DFT results

We ran TASK on C on O's site with added F near the interface of amorphous SiO2 on amorphous InGaZnO4 (model 2) (1.9 Å into the amorphous InGaZnO4 from interface 1) (remark: one site in one model; a metastable level in HSE06; the glass itself may hold the carrier; includes a wider rearrangement of the stack; its depth differs with its charge; the same calculation in HSE06 missed its lab check) and found that its +3/+2 CTL referenced to the VBM of amorphous InGaZnO4 is 2.40 eV.